Computed values

Compound & Space group & Method & Computed direct band gap [eV] \\
\hline
rhombohedral Ba$_{2}$SrUO$_{6}$ & R$\bar{3}$ & HSE06 hybrid DFT & 4.21 \\